At the GGA-PBEsol level, the (100) anti-K2NiF4-type Ca4As2O surface (9.0 Å film) shows an E_surf of 0.89 J/m2.
According to PW91, the (11-20) surface of InGaN2 [R3m] (10.2 Å film) has a CBM depth below vacuum of 4.53 eV.
According to GGA-PBEsol, a (0001) film of Cu (about 10 Å thick, with Au for the outermost Cu) has an E_vac − EF of 5.02 eV.
At the GGA-PBE level, a sheet of HfSTe [P3m1] (1 layer) shows an E_vac − EF of 4.48 eV.
At the r²SCAN+D3(BJ) level, a substitutional bismuth impurity at the selenium site (site 3 of 3) in Mo2Se3Te [P3m1] (under -1.5% of biaxial strain in the (0001) plane, 1 in 12) (remark: doubtful: it includes the strain energy of another functional's geometry) shows a substitutional energy of 2.22 eV.
According to GGA-PBE, the (010) TiNiGe surface [Pnma] (5.6 Å film) has an E_vac − EF of 4.26 eV.
At the SevenNet-l3i5 (machine-learned potential) level, GeSi3C [Cm] (remark: doubtful: it relaxed to a cell whose proportions differ from the given one's by over 8%) shows a Voigt–Reuss–Hill shear modulus of 41.46 GPa and a VRH Young's modulus of 109.1 GPa.
At the GGA-PBE level, Ti4Ta2MoWSi8 [Amm2] shows an electronic DOS in a window of about ±0.4 eV centered on the Fermi energy of 0.496 states/eV per atom.
According to LDA, the (11-20) InAlS3 surface [R3c] (12.7 Å film) has a CBM depth below vacuum of 5.12 eV.
At the CHGNet 0.3.0 (machine-learned potential) level, the (010) surface of monoclinic HfO2 [P21/c] (10.4 Å film) shows an E_surf of 1.84 J/m2.
According to LDA, La2Mn3AuSi4 [C222] has a unit-cell parameter a of 5.739 Å, a lattice constant b of 5.741 Å and a c lattice constant of 10.16 Å.
At the GGA-PBEsol level, the (100) beta-gallium oxide surface [C2/m] (6.1 Å film) (remark: doubtful: it includes the strain energy of another functional's geometry) shows an E_surf of 0.62 J/m2.
According to PBE+D3, CdHg3Te4 [P-43m] has a calculated band gap Eg of 0.00 eV.
At the HSE06@PBE level, a film, in (111) orientation, of Na2S (sodium sulfide) (about 11 Å thick, with K for the outermost Na) shows an ionisation energy of 3.07 eV.
According to GGA-PBE, the (001) surface of rutile SnO2 [P42/mnm] (6.5 Å film) (remark: doubtful) has a calculated band gap Eg of 0.74 eV. In the lab, SnO2 (P42/mnm) shows a band gap of 3.5 eV (n-type electrode).
At the rev-vdW-DF2 level, a free-standing 2D crystal of CuTeBr [Fddd] (2 layers) shows a CBM depth below vacuum of 4.31 eV.